Relaxed structures from a DFT study of interstitial H near the interface of orthorhombic Hf0.5Zr0.5O2(100) on amorphous Al2O3

They can include metastable forms and reference structures, such as a clean host or a free molecule. Learned potentials proposed many of the starting structures, and made any amorphous part.

A periodic cell (Al54HHf25O181Zr25, charge +1), relaxed in r2SCAN:
286
Lattice="11.3069 0 0 0.0483 11.343 0 0 0 24.4208" pbc="T T T"
O 7.111 3.966 0.046
O 6.2 1.593 0.088
O 3.617 8.187 0.109
O 7.503 8.715 0.118
O 4.489 10.774 0.091
O 1.39 3.411 0.175
O 4.692 4.484 0.223
O 8.62 6.129 0.154
O 10.076 10.09 0.372
O 8.976 2.176 0.484
O 11.128 6.459 0.515
O 1.813 10.987 0.523
Zr 6.429 11.091 0.934
Zr 1.917 1.649 1.141
Zr 8.869 4.259 1.144
Zr 4.143 6.39 1.051
Zr 11.102 8.333 1.225
Hf 1.075 5.074 1.419
Hf 9.876 0.622 1.54
Hf 5.545 3.042 1.455
Hf 7.548 7.221 1.499
Hf 3.254 9.735 1.46
O 3.795 1.819 1.804
O 8.175 10.949 1.963
O 10.654 4.037 2.069
O 1.553 8.593 2.062
O 5.935 6.168 2.226
O 9.447 7.923 2.412
O 0.417 1.137 2.494
O 2.802 5.637 2.527
O 5.096 10.211 2.467
O 7.317 3.41 2.558
O 6.075 1.214 2.697
O 3.873 7.998 2.729
O 1.638 3.394 2.784
O 8.377 5.674 2.792
O 10.588 10.267 2.847
O 0.382 6.398 3.104
O 7.104 8.541 3.108
O 2.651 10.941 3.12
O 9.399 1.761 3.213
O 4.885 3.935 3.219
Zr 4.362 0.641 3.716
Zr 8.815 9.659 3.701
Zr 11.155 2.891 3.778
Zr 2.123 7.427 3.786
Zr 6.6 5.128 3.86
Hf 7.565 1.844 4.067
Hf 3.08 4.085 4.109
Hf 9.889 6.37 4.07
Hf 5.335 8.655 4.082
Hf 0.812 10.897 4.09
O 3.181 2.02 4.625
O 0.952 8.859 4.645
O 7.726 11.117 4.623
O 10.011 4.338 4.664
O 5.452 6.615 4.698
O 0.158 1.275 5.132
O 2.423 5.822 5.133
O 9.227 8.096 5.091
O 4.699 10.39 5.123
O 6.951 3.532 5.192
O 5.81 1.305 5.367
O 1.315 3.551 5.406
O 8.104 5.833 5.386
O 3.563 8.126 5.381
O 10.37 10.371 5.424
O 8.853 2.021 5.831
O 4.358 4.287 5.845
O 11.137 6.563 5.817
O 6.635 8.848 5.808
O 2.097 11.076 5.836
Zr 1.967 1.784 6.399
Zr 8.764 4.084 6.411
Zr 4.244 6.363 6.405
Zr 11.02 8.631 6.395
Zr 6.524 10.903 6.381
Hf 9.993 0.612 6.715
Hf 5.517 2.875 6.738
Hf 0.979 5.143 6.72
Hf 7.78 7.424 6.709
Hf 3.277 9.697 6.734
O 3.807 1.714 7.298
O 10.597 3.984 7.317
O 6.101 6.254 7.258
O 1.554 8.577 7.297
O 8.333 10.812 7.309
O 0.468 1.105 7.742
O 2.751 5.651 7.718
O 7.283 3.409 7.78
O 9.539 7.948 7.771
O 5.071 10.194 7.802
O 6.175 1.151 8.032
O 1.633 3.376 8.043
O 8.477 5.665 8.006
O 3.922 7.951 8.005
O 10.667 10.196 8.025
O 9.416 1.761 8.49
O 4.928 3.974 8.495
O 0.396 6.287 8.46
O 7.183 8.502 8.465
O 2.707 10.805 8.498
Zr 4.417 0.579 9.034
Zr 11.126 2.852 9.047
Zr 6.649 5.161 9.017
Zr 2.139 7.388 9.003
Zr 8.859 9.719 9.078
Hf 3.121 3.995 9.338
Hf 0.841 10.815 9.283
Hf 7.62 1.867 9.419
Hf 9.903 6.403 9.352
Hf 5.402 8.584 9.399
O 5.382 6.534 9.838
O 3.227 1.962 9.937
O 0.951 8.812 9.917
O 7.736 11.19 9.977
O 10.14 4.385 10.053
O 2.449 5.709 10.241
O 0.208 1.173 10.32
O 7.034 3.597 10.383
O 9.319 8.118 10.431
O 4.758 10.334 10.511
O 8.09 5.89 10.568
O 10.317 10.436 10.625
O 5.76 1.359 10.717
O 1.337 3.44 10.687
O 3.538 8.058 10.674
O 6.799 8.901 11.016
O 8.937 2.066 11.166
O 4.364 4.229 11.233
O 11.146 6.628 11.19
O 2.131 10.906 11.19
Zr 1.919 1.543 11.525
Zr 4.142 6.268 11.628
Zr 11.08 8.765 11.648
Zr 8.648 4.184 11.677
Zr 6.532 10.879 11.706
Hf 0.855 5.05 11.781
Hf 7.905 7.438 11.971
Hf 10.046 0.631 12.139
Hf 3.416 9.558 12.097
Hf 5.363 2.744 12.22
O 5.942 6.827 12.35
O 2.321 5.968 12.713
O 8.463 10.728 12.692
O 3.448 1.957 12.781
O 10.508 4.252 12.758
O 1.529 8.529 12.798
O 0.413 1.666 12.92
O 7.114 3.422 12.992
O 8.352 5.742 13.144
O 11.136 10.373 13.106
O 6.121 0.945 13.218
O 9.696 8.119 13.165
O 5.204 9.833 13.19
O 3.873 7.706 13.431
O 7.397 8.312 13.816
O 9.451 2.004 13.887
O 1.4 3.884 13.917
H 10.827 5.579 13.914
Al 5.666 7.798 13.904
O 2.862 10.418 13.903
Al 11.005 2.973 13.959
Al 2.233 7.206 14.008
O 4.413 3.815 14.147
Al 8.655 9.584 14.068
Al 2.911 2.889 14.195
Al 1.191 9.91 14.193
Al 7.942 2.736 14.374
O 0.035 6.206 14.503
Al 7.677 5.723 14.782
O 5.929 6.082 14.807
Al 10.065 7.468 14.826
Al 6.373 0.369 14.857
Al 4.228 9.958 14.995
Al 4.453 5.191 15.207
O 2.714 5.846 15.298
O 1.477 8.326 15.272
O 7.751 10.587 15.262
O 8.16 4.142 15.433
O 9.988 9.137 15.435
O 6.992 1.846 15.5
Al 1.048 4.863 15.474
O 5.288 8.536 15.488
O 2.308 2.163 15.59
O 10.857 3.807 15.639
O 0.777 10.982 15.63
O 4.98 0.005 15.807
O 8.839 6.664 15.778
Al 1.613 0.933 16.519
O 3.214 9.898 16.486
Al 11.002 10.024 16.616
Al 9.403 3.947 16.709
Al 2.176 8.616 16.931
O 4.401 4.909 16.959
Al 6.096 8.155 17.017
Al 8.188 10.311 16.958
Al 7.307 1.999 17.202
O 9.056 2.311 17.336
O 1.19 5.231 17.255
O 6.616 6.463 17.448
O 7.823 8.647 17.357
O 9.781 10.913 17.458
Al 4.298 10.986 17.489
Al 2.924 5.674 17.579
O 7.251 0.299 17.732
Al 8.525 6.896 17.713
O 2.748 0.614 17.847
O 0.42 1.382 17.767
O 3.088 7.396 17.774
O 0.71 9.192 17.803
O 6.412 3.237 17.889
Al 5.904 4.869 17.922
O 5.303 9.429 17.923
O 9.013 5.087 17.998
O 10.323 7.183 18.239
Al 10.065 1.171 18.301
Al 0.193 5.877 18.603
O 5.023 0.29 19.012
Al 1.614 1.104 19.175
Al 11.338 8.364 19.303
Al 6.868 0.127 19.447
O 3.113 5.376 19.359
O 1.208 7.025 19.477
Al 4.992 9.255 19.62
O 1.67 2.871 19.734
O 5.831 4.954 19.684
O 7.978 6.819 19.712
O 10.196 2.164 19.809
O 10.851 4.771 19.802
Al 3.048 7.284 19.804
O 8.803 0.222 19.939
O 4.986 7.511 19.875
O 3.211 9.228 19.852
Al 9.035 5.148 19.974
O 0.502 11.2 19.971
O 9.811 8.922 20.134
O 4.438 2.838 20.327
O 8.094 3.723 20.313
Al 3.048 3.89 20.27
Al 6.294 6.476 20.343
O 6.434 10.033 20.346
Al 4.41 1.085 20.448
O 6.805 1.64 20.352
Al 0.09 3.238 20.434
O 2.728 0.571 20.514
Al 6.254 3.389 20.477
Al 8.59 2.009 20.635
Al 10.232 10.608 20.659
Al 2.038 10.263 20.754
O 0.811 8.957 20.97
Al 8.899 7.714 21.152
O 9.3 6.006 21.577
O 3.02 7.195 21.807
O 4.991 0.303 21.957
O 2.514 4.307 21.953
O 7.731 8.721 22.044
O 0.222 2.773 22.134
O 6.407 6.268 22.079
Al 6.32 10.311 22.1
O 6.216 3.522 22.285
O 8.731 2.073 22.401
O 0.458 6.359 22.437
Al 0.269 8.118 22.407
O 2.768 10.12 22.422
O 10.275 10.592 22.407
O 5.285 8.91 22.545
Al 2.12 5.915 22.651
Al 3.581 8.576 22.807
Al 1.794 2.991 22.932
O 9.863 8.005 22.896
Al 3.642 0.151 23.116
Al 6.575 7.795 23.114
Al 10.053 6.008 23.296
O 2.739 1.614 23.398
Al 7.283 2.495 23.392
Al 10.183 2.473 23.419
Al 6.047 4.986 23.404
Al 8.842 9.6 23.407
O 7.434 10.892 23.372
O 10.033 4.23 23.773
O 0.815 8.947 23.824
Al 0.249 10.69 23.814
O 11.149 1.105 24.23
O 5.919 6.693 24.336
O 2.413 5.846 24.377

A periodic cell (Al54HHf25O181Zr25, charge +1), relaxed in r2SCAN:
286
Lattice="11.3069 0 0 0.0483 11.343 0 0 0 24.4208" pbc="T T T"
O 7.111 3.962 0.043
O 6.203 1.59 0.087
O 3.618 8.186 0.105
O 7.504 8.715 0.122
O 4.49 10.775 0.093
O 1.393 3.412 0.168
O 4.693 4.481 0.22
O 8.62 6.128 0.153
O 10.077 10.094 0.374
O 8.983 2.176 0.487
O 11.129 6.457 0.518
O 1.814 10.987 0.525
Zr 6.429 11.086 0.932
Zr 4.14 6.387 1.047
Zr 1.912 1.649 1.136
Zr 8.867 4.256 1.14
Zr 11.097 8.334 1.221
Hf 1.073 5.069 1.414
Hf 9.874 0.621 1.54
Hf 5.541 3.036 1.451
Hf 7.545 7.216 1.498
Hf 3.251 9.73 1.455
O 3.789 1.812 1.805
O 8.173 10.947 1.968
O 10.652 4.033 2.071
O 1.547 8.588 2.063
O 5.93 6.162 2.225
O 9.444 7.918 2.413
O 0.413 1.131 2.495
O 2.797 5.632 2.526
O 5.09 10.204 2.468
O 7.31 3.404 2.556
O 6.068 1.207 2.697
O 3.866 7.991 2.726
O 1.633 3.387 2.784
O 8.372 5.668 2.791
O 10.584 10.26 2.849
O 0.378 6.387 3.111
O 7.098 8.533 3.11
O 2.646 10.928 3.126
O 9.394 1.755 3.217
O 4.876 3.927 3.217
Zr 4.353 0.633 3.714
Zr 8.81 9.652 3.699
Zr 11.149 2.883 3.778
Zr 2.115 7.42 3.782
Zr 6.591 5.12 3.856
Hf 7.557 1.834 4.063
Hf 3.071 4.076 4.108
Hf 9.883 6.359 4.069
Hf 5.326 8.647 4.079
Hf 0.806 10.887 4.091
O 3.173 2.011 4.63
O 0.942 8.848 4.648
O 7.718 11.105 4.627
O 10.002 4.327 4.666
O 5.435 6.605 4.695
O 0.148 1.265 5.134
O 2.412 5.814 5.138
O 9.218 8.084 5.093
O 4.688 10.379 5.125
O 6.937 3.519 5.184
O 5.799 1.291 5.367
O 1.306 3.541 5.415
O 8.091 5.822 5.382
O 3.55 8.119 5.378
O 10.359 10.359 5.427
O 8.842 2.007 5.833
O 4.343 4.279 5.844
O 11.124 6.549 5.826
O 6.624 8.837 5.808
O 2.082 11.065 5.843
Zr 1.951 1.773 6.404
Zr 8.749 4.07 6.407
Zr 4.221 6.356 6.398
Zr 11.011 8.618 6.398
Zr 6.512 10.887 6.379
Hf 9.982 0.598 6.717
Hf 5.492 2.86 6.73
Hf 0.966 5.13 6.729
Hf 7.776 7.414 6.702
Hf 3.265 9.685 6.736
O 6.085 6.245 7.244
O 3.786 1.696 7.305
O 10.582 3.971 7.322
O 1.544 8.558 7.303
O 8.319 10.801 7.317
O 0.452 1.095 7.749
O 2.736 5.643 7.736
O 7.256 3.392 7.762
O 9.53 7.93 7.771
O 5.056 10.182 7.809
O 6.147 1.132 8.032
O 8.46 5.652 7.995
O 3.912 7.94 8.002
O 10.655 10.18 8.031
O 1.616 3.369 8.065
O 9.399 1.745 8.49
O 4.894 3.966 8.487
O 0.38 6.264 8.478
O 7.171 8.484 8.46
O 2.689 10.788 8.506
Zr 4.389 0.564 9.048
Zr 6.611 5.162 8.98
Zr 2.133 7.375 9.011
Zr 11.108 2.842 9.056
Zr 8.85 9.688 9.082
Hf 0.826 10.798 9.294
Hf 7.597 1.82 9.388
Hf 3.103 3.992 9.361
Hf 9.889 6.365 9.355
Hf 5.39 8.577 9.396
O 5.358 6.523 9.825
O 3.193 1.96 9.948
O 0.936 8.789 9.921
O 10.043 4.335 10.039
O 7.719 11.164 9.972
O 0.185 1.161 10.325
O 6.984 3.563 10.335
O 2.416 5.701 10.279
O 9.325 8.08 10.426
O 8.023 5.879 10.55
O 4.755 10.311 10.518
O 10.3 10.414 10.635
O 5.731 1.336 10.723
O 1.283 3.454 10.737
O 3.53 8.046 10.672
O 6.814 8.88 11.01
O 8.889 2.032 11.167
O 4.358 4.217 11.236
O 11.131 6.575 11.225
O 2.122 10.894 11.194
Zr 1.888 1.528 11.532
Zr 8.521 4.117 11.574
Zr 4.159 6.272 11.639
Zr 11.083 8.748 11.662
Zr 6.526 10.856 11.712
Hf 0.929 5.084 11.865
Hf 7.912 7.426 11.968
Hf 3.415 9.53 12.124
Hf 10.02 0.601 12.159
Hf 5.311 2.709 12.238
O 5.954 6.816 12.354
O 8.459 10.684 12.714
O 3.411 1.955 12.791
O 10.429 4.235 12.797
O 2.417 5.942 12.755
O 1.524 8.528 12.805
O 0.375 1.678 12.919
O 7.076 3.4 12.978
O 8.414 5.687 13.128
O 9.7 8.096 13.148
O 11.151 10.379 13.104
O 6.115 0.92 13.22
O 5.231 9.795 13.186
H 9.987 4.988 13.265
O 3.849 7.718 13.44
O 7.41 8.248 13.838
O 9.439 1.998 13.911
O 1.37 3.9 13.877
Al 5.651 7.805 13.905
O 2.887 10.448 13.903
Al 11.016 2.929 14.032
O 4.412 3.795 14.149
Al 2.141 7.179 14.068
Al 8.681 9.519 14.095
Al 2.883 2.913 14.195
Al 1.215 9.93 14.208
Al 7.925 2.748 14.37
O 0.31 6.367 14.469
Al 7.708 5.761 14.775
O 5.95 6.078 14.792
Al 10.214 7.399 14.78
Al 6.406 0.346 14.855
Al 4.224 9.96 15.025
Al 4.488 5.176 15.208
O 2.769 5.829 15.347
O 1.589 8.433 15.302
O 7.776 10.557 15.267
O 8.137 4.154 15.426
Al 0.994 4.976 15.42
O 10.053 9.091 15.405
O 7.003 1.833 15.498
O 2.233 2.16 15.546
O 5.284 8.534 15.498
O 10.835 3.864 15.616
O 0.779 10.999 15.635
O 8.943 6.632 15.745
O 5.009 0.007 15.806
Al 1.626 0.931 16.53
O 3.241 9.956 16.536
Al 11.022 9.999 16.605
Al 9.392 3.972 16.699
O 4.446 4.896 16.958
Al 6.118 8.156 17.017
Al 2.219 8.657 16.968
Al 8.205 10.309 16.967
Al 7.331 1.998 17.198
O 1.182 5.253 17.232
O 9.08 2.319 17.314
O 7.856 8.636 17.335
O 6.656 6.462 17.421
O 9.803 10.904 17.447
Al 2.937 5.678 17.503
Al 4.337 11.029 17.5
O 7.277 0.301 17.738
Al 8.565 6.899 17.689
O 2.79 0.683 17.848
O 0.437 1.378 17.777
O 3.115 7.401 17.771
O 0.73 9.203 17.821
O 6.448 3.233 17.906
Al 5.942 4.87 17.916
O 5.35 9.446 17.925
O 9.007 5.093 17.999
Al 10.08 1.173 18.289
O 10.341 7.182 18.252
Al 0.223 5.882 18.601
O 5.053 0.307 19.02
Al 1.636 1.117 19.181
O 3.119 5.373 19.315
Al 0.047 8.365 19.31
Al 6.891 0.131 19.456
O 1.227 7.032 19.482
Al 5.009 9.256 19.615
O 1.679 2.876 19.74
O 5.851 4.962 19.678
O 7.988 6.828 19.716
O 10.203 2.167 19.801
O 10.863 4.777 19.795
Al 3.069 7.271 19.773
O 3.226 9.231 19.841
O 8.816 0.221 19.943
O 5.004 7.512 19.866
Al 9.047 5.158 19.968
O 0.523 11.209 19.983
O 9.825 8.927 20.138
Al 3.06 3.902 20.249
O 4.451 2.849 20.322
O 8.111 3.731 20.319
Al 6.31 6.48 20.344
O 6.822 1.644 20.362
Al 0.096 3.243 20.428
O 6.446 10.037 20.352
O 2.751 0.572 20.514
Al 4.43 1.097 20.453
Al 6.27 3.394 20.467
Al 8.605 2.015 20.637
Al 10.251 10.613 20.661
Al 2.054 10.265 20.751
O 0.823 8.962 20.975
Al 8.907 7.718 21.148
O 9.312 6.013 21.576
O 3.038 7.191 21.801
O 2.524 4.311 21.941
O 5.004 0.311 21.964
O 7.741 8.722 22.048
O 0.226 2.779 22.131
O 6.415 6.269 22.08
Al 6.327 10.314 22.103
O 6.22 3.525 22.28
O 8.738 2.074 22.404
O 0.467 6.364 22.44
Al 0.276 8.122 22.409
O 2.781 10.118 22.42
O 10.282 10.594 22.41
O 5.295 8.912 22.548
Al 2.129 5.918 22.643
Al 3.591 8.572 22.8
Al 1.803 2.995 22.922
O 9.871 8.007 22.906
Al 3.649 0.153 23.113
Al 6.582 7.794 23.115
Al 10.059 6.012 23.295
O 2.741 1.614 23.396
Al 7.281 2.493 23.383
Al 10.19 2.476 23.419
Al 6.05 4.985 23.401
Al 8.847 9.6 23.406
O 7.441 10.892 23.377
O 10.037 4.233 23.775
O 0.819 8.95 23.828
Al 0.251 10.692 23.814
O 11.155 1.108 24.232
O 5.919 6.692 24.336
O 2.415 5.844 24.374

A periodic cell (Al54HHf25O181Zr25, net moment 1 μB), relaxed in r2SCAN:
286
Lattice="11.3069 0 0 0.0483 11.343 0 0 0 24.4208" pbc="T T T"
O 7.115 3.962 0.027
O 6.196 1.597 0.078
O 3.618 8.186 0.113
O 7.518 8.702 0.12
O 4.491 10.774 0.095
O 1.388 3.412 0.165
O 4.694 4.483 0.218
O 8.621 6.124 0.161
O 10.081 10.085 0.381
O 9.001 2.179 0.509
O 11.129 6.46 0.515
O 1.819 10.988 0.526
Zr 6.427 11.101 0.945
Zr 1.911 1.654 1.141
Zr 4.141 6.389 1.055
Zr 8.865 4.252 1.15
Zr 11.101 8.329 1.239
Hf 1.073 5.073 1.418
Hf 5.542 3.043 1.454
Hf 7.55 7.217 1.509
Hf 3.255 9.734 1.466
Hf 9.88 0.617 1.551
O 3.789 1.818 1.798
O 8.174 10.949 1.966
O 10.653 4.042 2.073
O 1.554 8.593 2.066
O 5.934 6.16 2.223
O 9.443 7.92 2.42
O 0.42 1.132 2.503
O 7.313 3.407 2.548
O 2.796 5.638 2.526
O 5.095 10.211 2.471
O 6.068 1.214 2.691
O 3.871 7.996 2.733
O 1.635 3.391 2.777
O 8.371 5.671 2.802
O 10.586 10.261 2.857
O 0.376 6.404 3.104
O 7.098 8.537 3.112
O 2.649 10.932 3.131
O 9.4 1.756 3.221
O 4.876 3.934 3.212
Zr 4.357 0.638 3.726
Zr 8.813 9.653 3.716
Zr 11.152 2.889 3.787
Zr 2.118 7.43 3.796
Zr 6.592 5.127 3.869
Hf 7.563 1.835 4.069
Hf 3.072 4.085 4.11
Hf 9.885 6.364 4.086
Hf 5.33 8.653 4.094
Hf 0.808 10.895 4.107
O 3.174 2.018 4.625
O 7.711 11.107 4.619
O 10.003 4.331 4.662
O 5.443 6.612 4.696
O 0.946 8.859 4.65
O 0.15 1.276 5.148
O 2.414 5.822 5.131
O 9.217 8.091 5.1
O 4.689 10.387 5.128
O 6.94 3.522 5.173
O 5.802 1.298 5.36
O 1.309 3.552 5.402
O 8.099 5.823 5.402
O 3.561 8.124 5.387
O 10.361 10.368 5.427
O 8.841 2.007 5.827
O 4.349 4.29 5.83
O 11.129 6.56 5.824
O 6.628 8.841 5.812
O 2.08 11.073 5.852
Zr 1.955 1.787 6.415
Zr 8.752 4.064 6.423
Zr 4.228 6.364 6.415
Zr 11.013 8.636 6.419
Zr 6.51 10.894 6.39
Hf 9.989 0.603 6.737
Hf 5.494 2.871 6.728
Hf 0.968 5.141 6.73
Hf 7.771 7.418 6.726
Hf 3.255 9.691 6.759
O 3.789 1.704 7.294
O 10.59 3.973 7.306
O 6.086 6.259 7.254
O 1.549 8.54 7.289
O 8.324 10.803 7.307
O 7.253 3.397 7.742
O 2.733 5.659 7.721
O 0.46 1.117 7.779
O 9.538 7.936 7.778
O 5.061 10.179 7.806
O 6.138 1.133 8.018
O 1.644 3.379 8.033
O 8.446 5.662 8.031
O 3.909 7.945 8.019
O 10.676 10.211 8.036
O 9.389 1.754 8.475
O 4.904 4.005 8.461
O 0.372 6.253 8.483
O 7.175 8.492 8.476
O 2.697 10.782 8.517
Zr 11.139 2.83 9.043
Zr 6.616 5.161 9.021
Zr 2.117 7.384 9.027
Zr 4.38 0.573 9.056
Zr 8.886 9.691 9.078
Hf 7.588 1.803 9.374
Hf 3.118 4.016 9.352
Hf 9.886 6.344 9.386
Hf 5.383 8.59 9.399
Hf 0.839 10.865 9.388
O 5.388 6.548 9.848
O 0.935 8.789 9.928
O 3.312 2.031 9.963
O 10.029 4.305 9.996
O 7.708 11.128 9.953
O 7.001 3.551 10.297
O 2.442 5.72 10.268
O 11.258 1.192 10.442
O 9.293 8.072 10.433
O 4.738 10.326 10.534
O 5.764 1.324 10.718
O 1.283 3.466 10.674
O 8.06 5.837 10.656
O 3.531 8.055 10.684
O 10.295 10.37 10.653
O 6.779 8.876 11.039
O 8.779 1.972 11.182
O 4.379 4.256 11.217
O 11.127 6.578 11.209
O 2.053 10.847 11.251
Zr 1.831 1.54 11.448
Zr 8.588 3.994 11.597
Zr 4.123 6.278 11.654
Zr 11.08 8.727 11.668
Zr 6.535 10.875 11.717
Hf 0.845 5.037 11.885
Hf 7.868 7.456 11.951
Hf 3.396 9.542 12.128
Hf 10.04 0.601 12.163
Hf 5.272 2.712 12.199
O 5.958 6.791 12.381
O 3.408 1.948 12.743
O 10.415 4.215 12.685
O 2.361 5.936 12.75
O 8.43 10.641 12.708
O 1.514 8.523 12.822
O 0.34 1.651 12.97
O 7.018 3.465 12.971
O 11.11 10.347 13.137
O 6.126 0.938 13.224
O 9.693 8.061 13.176
O 5.233 9.789 13.218
O 8.429 5.689 13.276
H 9.387 5.477 13.359
O 3.834 7.7 13.45
O 9.345 2.077 13.868
Al 10.93 2.999 13.941
O 1.337 3.894 13.883
Al 5.632 7.807 13.908
O 7.411 8.207 13.883
O 2.885 10.44 13.921
Al 2.849 2.886 14.141
O 4.368 3.803 14.114
Al 2.111 7.17 14.067
Al 8.676 9.507 14.096
Al 1.208 9.937 14.206
Al 7.838 2.803 14.374
O 0.303 6.376 14.505
O 5.902 6.081 14.809
Al 10.234 7.426 14.828
Al 6.408 0.35 14.852
Al 7.643 5.827 14.937
Al 4.234 9.957 15.021
Al 4.449 5.156 15.197
O 1.563 8.436 15.313
O 7.783 10.563 15.275
Al 0.965 4.955 15.417
O 2.746 5.822 15.369
O 10.037 9.107 15.444
O 6.972 1.846 15.517
O 8.052 4.183 15.488
O 5.286 8.53 15.511
O 2.311 2.178 15.566
O 10.785 3.881 15.592
O 0.789 11.01 15.645
O 8.969 6.646 15.806
O 5.069 11.34 15.816
Al 1.65 0.953 16.512
O 3.25 9.938 16.538
Al 11.037 10.013 16.618
Al 9.372 3.991 16.692
O 4.445 4.885 16.954
Al 6.124 8.162 17.021
Al 2.216 8.652 16.966
Al 8.222 10.314 16.972
Al 7.319 1.998 17.21
O 1.164 5.227 17.24
O 9.07 2.335 17.301
O 6.678 6.448 17.383
O 7.859 8.644 17.364
Al 2.923 5.665 17.481
O 9.817 10.925 17.467
Al 4.339 11.018 17.498
Al 8.578 6.908 17.732
O 7.296 0.302 17.758
O 2.789 0.663 17.847
O 0.461 1.411 17.762
O 3.099 7.387 17.773
O 0.731 9.198 17.834
Al 5.938 4.862 17.91
O 5.349 9.437 17.935
O 6.438 3.217 17.959
O 9.003 5.09 18.022
Al 10.106 1.214 18.236
O 10.348 7.171 18.281
Al 0.226 5.862 18.617
O 5.055 0.303 19.016
Al 1.644 1.103 19.176
O 3.113 5.357 19.304
Al 0.055 8.356 19.324
Al 6.893 0.114 19.472
O 1.227 7.015 19.5
Al 4.997 9.247 19.619
O 1.669 2.857 19.75
O 5.857 4.973 19.671
O 7.984 6.833 19.714
O 10.185 2.129 19.791
O 10.859 4.749 19.804
Al 3.065 7.254 19.767
O 3.219 9.217 19.842
O 4.999 7.502 19.859
O 8.765 0.186 20.027
Al 9.046 5.14 19.976
O 0.524 11.204 19.981
O 9.831 8.922 20.143
Al 3.046 3.893 20.246
O 4.442 2.847 20.311
O 8.112 3.71 20.322
O 6.797 1.637 20.374
Al 0.08 3.208 20.428
Al 6.264 3.391 20.44
Al 6.31 6.484 20.351
O 6.422 10.025 20.363
O 2.759 0.56 20.51
Al 4.439 1.094 20.453
Al 8.587 1.984 20.65
Al 10.244 10.612 20.668
Al 2.055 10.258 20.754
O 0.827 8.955 20.983
Al 8.911 7.718 21.155
O 9.308 6.006 21.574
O 3.044 7.181 21.806
O 2.509 4.303 21.938
O 5.001 0.31 21.971
O 7.742 8.723 22.048
O 0.209 2.757 22.132
O 6.423 6.273 22.082
Al 6.324 10.31 22.113
O 6.2 3.539 22.261
O 8.722 2.072 22.417
O 0.465 6.36 22.441
Al 0.277 8.119 22.418
O 2.784 10.111 22.422
O 10.295 10.587 22.418
Al 2.127 5.911 22.646
O 5.295 8.906 22.557
Al 3.592 8.565 22.808
Al 1.788 2.987 22.92
O 9.87 8.001 22.901
Al 3.645 0.149 23.119
Al 6.589 7.795 23.122
Al 10.057 6.007 23.301
O 2.735 1.611 23.39
Al 7.247 2.505 23.359
Al 10.177 2.47 23.435
Al 6.045 4.991 23.401
Al 8.849 9.597 23.414
O 7.439 10.886 23.386
O 10.036 4.23 23.775
O 0.821 8.944 23.837
Al 0.255 10.686 23.825
O 11.154 1.101 24.238
O 5.915 6.692 24.334
O 2.416 5.842 24.375
